{"formula": "rutile (TiO2)", "case": "Cr-for-Ti substitution (Cr_{Ti}), charge +1, spin 1/2, about C1 symmetry, nucleus: Ti with 6 O at 1.92 to 2.00 Å, 2.96 Å from the atom with the most spin", "xc": "DD-PBE0 on HSE06 geometries", "remark": "hardly checked against measurements for such a metal", "isotropic hyperfine parameter a for ⁴⁷Ti [MHz]": -7.64, "⁴⁷Ti anisotropic hyperfine coupling b (A∥ = a + 2b) [MHz]": -0.62}